DFT results

crystal; symmetry; case; method; remark; result
Y2PtTe; R-3m; -; DFT-r2SCAN; -; "unit-cell edge length a 4.152 Å; cell parameter along the c axis 21.79 Å; density 7.665 g/cc; mean NN distance 2.932 Å; smallest interatomic separation 2.848 Å"
K₂N₂O₅; P1; neutral v_O (site 5 of 5), cell size N_atoms = 54; DFT-r2SCAN; doubtful; highest spin magnetic moment among all atomic sites 0.668 μB
MgSnP; -; (101̄1)-oriented film, approximately 8 Å thick, indexed in the ordered unit cell, with Pb on the outermost Sn sites; DFT-HSE06; -; mean density of states in a window of roughly ±0.2 eV centred on EF 0.402 states/eV per atom
Zr₃Ti₃Ge₂P; P6̄2m; Mo_Ti, 1 out of 9; DFT-PBEsol; -; substitutional energy 0.9 eV
VPt₁₂Au₃; P4/mmm; neutral Va_Pt (site 2 of 5), cell size N_atoms = 32; DFT-HSE06; -; mean density of states in a window of roughly ±0.4 eV centred on EF 0.729 states/eV per atom
MnAl6; Cmcm; -; optPBE-vdW; -; mean density of states in a window of roughly ±0.4 eV centred on EF 0.346 states/eV per atom
RuPt₅Pd₄; P4/mmm; (110) slab, thickness t = 3.9 Å; HSE12s; -; calculated band-gap energy 0.0 eV
Ti₄AuZn; P4/mmm; (110) slab, thickness t = 8.5 Å; DFT-HSE06; -; calculated band-gap energy 0.0 eV
Cs₃Cd₃SCl₅Br₃; Cm; middle one of the dopant pairs; DFT-r2SCAN; -; "net spin magnetisation per cell 2 μB; highest spin magnetic moment among all atomic sites 0.708 μB; pair interaction energy E_int (negative values indicate attraction) -0.013 eV"
ZrTi4; C2/m; W substituting for Ti, 1 in 24; r2SCAN+SOC; doubtful: it includes the strain energy of another functional's geometry; substitutional energy 0.6 eV
FeCo4Al3; P4/mmm; (110) surface, 6.0 Å film; PET-OMat-S (machine-learned potential); -; surface energy 2.2 J m⁻²
Co₂Zr₃Si₄; C2/m; -; DFT-HSE06; -; mean density of states in a window of roughly ±0.4 eV centred on EF 0.408 states/eV per atom
TiIr₃; P6₃/mmc; -; DFT-HSE06; doubtful: it includes the strain energy of another functional's geometry; ΔEf -0.8 eV atom⁻¹
SrRu₂SiP; I4mm; -; DFT-PBEsol; -; bulk modulus B0 95 GPa
YScTe₃; P2₁/m; (010) slab, thickness t = 8.4 Å; optPBE-vdW; -; calculated Eg (direct) 1.084 eV
RuNi₂Cu₂Al₅; P4/mmm; -; MS-PBEl; -; calculated band-gap energy 0.0 eV